Simulation summary

compound	space group	functional	result
tetragonal ZrMg2Sc	P4mm	r2SCAN	shear modulus μ 39.5 GPa; E 96.0 GPa; ν 0.21; ρ_calc 3.31 g/cm3; bulk modulus B 55.9 GPa; elastic anisotropy index Aᵁ 1.5
orthorhombic ZnCu3Sr	Imma	r2SCAN	Cu 3d PDOS per atom integrated over occupied states 9.8; occupied Cu 3d band centre relative to EF -3.12 eV; Zn 3d PDOS per atom integrated over occupied states 10; occupied Zn 3d band centre relative to EF -7.47 eV
orthorhombic Ga8Pd2Ni3	Cmmm	r2SCAN	Ni-3d N(EF) per eV per Ni atom 0.48; Pd-4d N(EF) per eV per Pd atom 0.17; Ga-4s N(EF) per eV per Ga atom 0.064; Ga-4p N(EF) per eV per Ga atom 0.26
rhombohedral Au3Sc4Ge	R-3m	r2SCAN	average net Bader charge per Sc atom 1.61 e; average net Bader charge per Au atom -1.58 e; average net Bader charge per Ge atom -1.71 e
monoclinic NpCs3O2Cl4	C2/c	r2SCAN+U	calculated band gap Eg 2.85 eV
orthorhombic IrY3O	Cmcm	r2SCAN	density of states at the Fermi energy 0.59 per eV per atom
BaSr2In2O6	I4/mmm	r2SCAN	electron band mass 0.38 m₀
orthorhombic Co4Nb3B7	Cmcm	r2SCAN	distance between nearest boron atoms 1.74 Å; shortest Co–B distance 2.03 Å; shortest Nb–B distance 2.38 Å